Calculated properties

Formula & Method & Energy of adsorption of oxygen at 1/4 ML surface coverage [eV] & Differential E$_{ad}$ of O (θ from 1/4 to 1/2 ML) [eV] & Adsorption energy of oxygen on increasing the coverage from 1/2 to 1 ML [eV] & Surface-normal vibrational wavenumber of O at 1/4 ML [cm⁻¹] \\
\hline
O* on strained Mo(110) (ε = +2%) & PET-MAD (a learned potential) & -5.09 & -4.88 & -4.28 & 463 \\
oxygen on Nb(110) at -4.9% strain & PET-MAD (a learned potential) & -5.70 & -5.20 & -4.63 & 494 \\